crystal, symmetry, case, method, remark, site-exchange energy for two neighboring atoms [eV]
BaRh2Ge2, #139, "Ge–Rh antisite pair, charge: 0", r2SCAN, -, 4.42
zinc-blende GaSb, F-43m, "Ga and Sb on each other's sites, charge: 0", r²SCAN+rVV10, -, 1.40
ε-Cu3Sn, #59, "Cu–Sn antisite pair, charge: 0", r2SCAN, -, 1.11
Cu2ZrSn, #194, "Cu–Sn antisite pair, charge: 0", r2SCAN, -, 1.95
Gd3Y5O12, #1, "Gd–Y antisite pair, charge: 0", r2SCAN, -, 0.00
Dy6Mn23, #225, "Dy–Mn antisite pair, charge: 0", r2SCAN, -, 1.50
tetragonal WB, -, "B–W antisite pair, charge: 0", r2SCAN, "ends as another defect, in which an exchanged atom lies far from the site that it was given", 8.73
columbite MgNb2O6, -, "Mg–Nb antisite pair, charge: 0", r2SCAN, -, 1.36
La2O2(SO4), #15, "O–S antisite pair, charge: 0", r2SCAN, -, 12.01
C40 VSi2, #180, "Si–V antisite pair, charge: 0", r2SCAN, -, 4.19
Pt5InSi, #123, "In–Pt antisite pair, charge: 0", r2SCAN, -, 1.81
WPt2, #71, "Pt–W antisite pair, charge: 0", r2SCAN, -, 1.48
CaNi2As2, #139, "As–Ni antisite pair, charge: 0", r2SCAN, -, 2.25
γ-Nb5Si3, -, "Nb–Si antisite pair, charge: 0", r2SCAN, "ends as another defect, in which an exchanged atom lies far from the site that it was given", 3.53
rhombohedral Al4C3, #166, "Al–C antisite pair, charge: 0", r2SCAN, "ends as another defect, in which an exchanged atom lies far from the site that it was given", 6.35
BaPbSi2O6, #63, "Ba–Pb antisite pair, charge: 0", r2SCAN, -, 1.16